First-principles data

DFT (PBEsol) gives MgCu3 (Pmmn, No. 59) (remark: without LO-TO splitting) a highest optical phonon frequency at Γ of 306 cm⁻¹.

DFT (PBEsol) gives NbMo (Pm-3m, No. 221) (-3% uniaxial strain along [110]) (remark: without LO-TO splitting) a highest optical phonon frequency at Γ of 266 cm⁻¹.

PET-OMat-S (machine-learned potential) predicts that Pb5Se4Te (P-3m1) (remark: without LO-TO splitting) has a highest optical phonon frequency at Γ of 128 cm⁻¹.

MACE-MPA-0 (machine-learned potential) gives HfTaRu2O8 (C2/m, No. 12) (remark: without LO-TO splitting) a highest optical phonon frequency at Γ of 682 cm⁻¹.

rVV10 gives C10H7Sb3 (P-1) (at 3 GPa) (remark: without LO-TO splitting) a highest optical phonon frequency at Γ of 3107 cm⁻¹.

DFT (PBEsol) gives TiMnRh2 (P4/mmm, No. 123) (remark: not the ground state; without LO-TO splitting) a highest optical phonon frequency at Γ of 265 cm⁻¹.

PET-OMat-S (machine-learned potential) gives Ga2Al2As3Sb (P3m1, No. 156) (remark: without LO-TO splitting) a highest optical phonon frequency at Γ of 346 cm⁻¹.

r2SCAN+D3(BJ) predicts that In2GaAlSb4 (P3m1, No. 156) (remark: without LO-TO splitting) has a highest optical phonon frequency at Γ of 317 cm⁻¹.

DFT (r2SCAN) predicts that Gd4BiSbN4 (P4/mmm, No. 123) (remark: without LO-TO splitting) has a highest optical phonon frequency at Γ of 526 cm⁻¹.

PET-OMat-S (machine-learned potential) gives Pt2NiGa (P4/mmm) (remark: without LO-TO splitting) a highest optical phonon frequency at Γ of 222 cm⁻¹.

PET-OMat-S (machine-learned potential) predicts that Ta3Co3Cu4 (P3m1, No. 156) (remark: without LO-TO splitting) has a highest optical phonon frequency at Γ of 266 cm⁻¹.

hybrid DFT (HSE06) predicts that LaAu2Zn2 (I4/mmm, No. 139) (remark: without LO-TO splitting) has a highest optical phonon frequency at Γ of 156 cm⁻¹.

PET-OMat-S (machine-learned potential) gives Zr3Cr2C2N3 (I4mm, No. 107) (remark: without LO-TO splitting) a highest optical phonon frequency at Γ of 709 cm⁻¹.

PET-MAD-S 1.6 (machine-learned potential) predicts that TlVN2 (Fd-3m, No. 227) (remark: without LO-TO splitting) has a highest optical phonon frequency at Γ of 1032 cm⁻¹.

GFN1-xTB (tight binding) gives ZrIr7 (Fm-3m, No. 225) (remark: without LO-TO splitting) a highest optical phonon frequency at Γ of 201 cm⁻¹.

PET-OMat-S (machine-learned potential) predicts that BaPdBi2 (Cmcm, No. 63) (remark: without LO-TO splitting) has a highest optical phonon frequency at Γ of 139 cm⁻¹.

SevenNet-0 (machine-learned potential) gives In6AlPSb6 (Imm2, No. 44) (remark: without LO-TO splitting) a highest optical phonon frequency at Γ of 293 cm⁻¹.

SevenNet-0 (machine-learned potential) gives Nb6MoCo5 (Immm, No. 71) (remark: without LO-TO splitting) a highest optical phonon frequency at Γ of 201 cm⁻¹.

PET-OMat-S+D3(BJ) (machine-learned potential) gives RbVN2 (Fd-3m, No. 227) (remark: without LO-TO splitting) a highest optical phonon frequency at Γ of 1065 cm⁻¹.

PET-OMat-S (machine-learned potential) gives La5YSe4 (I4/m, No. 87) (remark: without LO-TO splitting) a highest optical phonon frequency at Γ of 171 cm⁻¹.

DFT (PBEsol) gives KBaMo6Se6 (P-6, No. 174) (remark: without LO-TO splitting) a highest optical phonon frequency at Γ of 290 cm⁻¹.

MACE-MPA-0 (machine-learned potential) predicts that Sc2Rh4Ag2B (I4/mmm, No. 139) (remark: without LO-TO splitting) has a highest optical phonon frequency at Γ of 532 cm⁻¹.

PET-OMat-S (machine-learned potential) gives Ni3In4Sn (P4mm, No. 99) (remark: without LO-TO splitting) a highest optical phonon frequency at Γ of 166 cm⁻¹.

DFT (PBEsol) gives Co3PdNi2 (P2/m, No. 10) (remark: without LO-TO splitting) a highest optical phonon frequency at Γ of 294 cm⁻¹.